DFT results

Fe<sub>5</sub>Pt<sub>3</sub> (I-4m2, no. 119), pressurized to 1.5 GPa | PBEsol | D(E) averaged from about 0.2 eV below to about 0.2 eV above E<sub>F</sub> 1.020 states/eV per atom | spin polarization ratio near the Fermi energy -30.35 % | largest single-site spin moment (m<sub>max</sub>) 2.855 Bohr magnetons